With r2SCAN ΔSCF on r2SCAN+rVV10 geometries, we obtain for a surface Hf atom (bonded to 5 O, and to O of the adsorbate; 1.9 Å below the adsorbate-free surface's top heavy atom) beside reacted H2O (split into OH (on Hf) and H (on O)) on clean amorphous HfO2 surface (surface coverage 0.84 nm⁻²) (remark: its lab check passed, but had no case like this; one small patch, and a learned potential made the glass; its calibration, in a metal, may not carry over; other products may be lower; less sure for a transition metal in a compound) a Hf 4f7/2 binding energy (referenced to the vacuum level of the adsorbate-free surface, calibrated to one measured line) of 21.67 eV.